With HISS, we obtain for Mo at the Hf position in baddeleyite-type hafnium dioxide (spin magnetic moments of 1 and 2 μB in charge states +1 and 0, respectively) (remark: such values missed their lab check) a Franck–Condon shift dFC in charge state +1, from the geometry of charge state 0 of 1.06 eV, a S (q = +1, from the q = 0 geometry) of 20, an effective phonon energy ħΩ in charge state +1, along the +1/0 configuration coordinate of 46 meV, a Franck–Condon shift dFC in charge state 0, from the geometry of charge state +1 of 1.14 eV, a S (q = 0, from the q = +1 geometry) of 22 and an effective phonon energy ħΩ in charge state 0, along the +1/0 configuration coordinate of 45 meV.
Calculations on As on N's site in β-Si3N4 (space group P63/m) (on the N site with 3 Si neighbours at a mean 1.74 Å, net spin 0 μB at charge -2 and 1 μB at charge -3) with DD-r2SCAN (remark: it has rearranged away from the named sites; one charge is never the lowest (negative U); such values missed their lab check) yield a Franck–Condon shift dFC in charge state -2, from the geometry of charge state -3 of 1.25 eV, a S (q = -2, from the q = -3 geometry) of 49, an effective phonon energy ħΩ in charge state -2, along the -2/-3 configuration coordinate of 22 meV, a Franck–Condon shift dFC in charge state -3, from the geometry of charge state -2 of 1.22 eV, a S (q = -3, from the q = -2 geometry) of 48 and an effective phonon energy ħΩ in charge state -3, along the -2/-3 configuration coordinate of 22 meV.
Calculations on a substitutional Mg impurity in elemental silicon-I (spin magnetic moments of 2 and 1 μB in charge states 0 and -1, respectively) with DD-r2SCAN (remark: the spin is unsure; such values missed their lab check) yield a Franck–Condon shift dFC in charge state 0, from the geometry of charge state -1 of 0.10 eV, a S (q = 0, from the q = -1 geometry) of 5.1, an effective phonon energy ħΩ in charge state 0, along the 0/-1 configuration coordinate of 20 meV, a Franck–Condon shift dFC in charge state -1, from the geometry of charge state 0 of 0.14 eV, a S (q = -1, from the q = 0 geometry) of 5.1 and an effective phonon energy ħΩ in charge state -1, along the 0/-1 configuration coordinate of 27 meV.
Calculations on a substitutional Se impurity in germanium-I (spin magnetic moments of 0 and 1 μB in charge states +2 and +1, respectively) with HSE06 (remark: such values missed their lab check) yield a Franck–Condon shift dFC in charge state +2, from the geometry of charge state +1 of 0.02 eV, a S (q = +2, from the q = +1 geometry) of 1.2, an effective phonon energy ħΩ in charge state +2, along the +2/+1 configuration coordinate of 20 meV, a Franck–Condon shift dFC in charge state +1, from the geometry of charge state +2 of 0.02 eV, a S (q = +1, from the q = +2 geometry) of 1.2 and an effective phonon energy ħΩ in charge state +1, along the +2/+1 configuration coordinate of 20 meV.
Calculations on Be on In's site in bixbyite In2O3 (space group Ia-3) (on the In site with 6 O neighbours at a mean 2.19 Å, net spin 1 μB at charge 0 and 0 μB at charge -1) with HISS (remark: the same atoms are lower as another defect; such values missed their lab check) yield a Franck–Condon shift dFC in charge state 0, from the geometry of charge state -1 of 1.22 eV, a S (q = 0, from the q = -1 geometry) of 39, an effective phonon energy ħΩ in charge state 0, along the 0/-1 configuration coordinate of 28 meV, a Franck–Condon shift dFC in charge state -1, from the geometry of charge state 0 of 1.30 eV, a S (q = -1, from the q = 0 geometry) of 38 and an effective phonon energy ħΩ in charge state -1, along the 0/-1 configuration coordinate of 31 meV.
Calculations on a N interstitial in wurtzite zinc(II) oxide (space group P6_3mc) (spin magnetic moments of 0 and 1 μB in charge states +3 and +2, respectively) with HSE06 (remark: the same atoms are lower as another defect; one charge is never the lowest (negative U); such values missed their lab check) yield a Franck–Condon shift dFC in charge state +3, from the geometry of charge state +2 of 1.43 eV, a S (q = +3, from the q = +2 geometry) of 54, an effective phonon energy ħΩ in charge state +3, along the +3/+2 configuration coordinate of 24 meV, a Franck–Condon shift dFC in charge state +2, from the geometry of charge state +3 of 1.51 eV, a S (q = +2, from the q = +3 geometry) of 57 and an effective phonon energy ħΩ in charge state +2, along the +3/+2 configuration coordinate of 24 meV.
Calculations on Os on Si's site in α-quartz SiO2 (space group P3221) (net spin 2 μB at charge -2 and 3 μB at charge -3) with DD-r2SCAN (remark: a lower electronic state was found; an unsure charge correction; such values missed their lab check) yield a Franck–Condon shift dFC in charge state -2, from the geometry of charge state -3 of 1.53 eV, a S (q = -2, from the q = -3 geometry) of 49, an effective phonon energy ħΩ in charge state -2, along the -2/-3 configuration coordinate of 26 meV, a Franck–Condon shift dFC in charge state -3, from the geometry of charge state -2 of 1.66 eV, a S (q = -3, from the q = -2 geometry) of 57 and an effective phonon energy ħΩ in charge state -3, along the -2/-3 configuration coordinate of 24 meV.
With r2SCAN+rVV10 with HSE06 band edges, we obtain for Ti at the Ga position in zinc-blende gallium(III) antimonide (space group F-43m) (remark: an unsure finite-size correction; unreliable, as a larger cell changes the relaxation energy greatly; this method missed its lab check on levels) a Franck–Condon shift for hole capture at charge -1 of 0.05 eV.